First-principles data

Formula; Symmetry; Method; Remark; Mixing energy relative to Pb₃ZnSTe₃ and Pb₃ZnSSe₃ in the Amm2 structure [meV atom⁻¹]
orthorhombic ZnPb₃STeSe₂; #38; MS1; doubtful: the cell and its end members may not have kept one structure; 25.37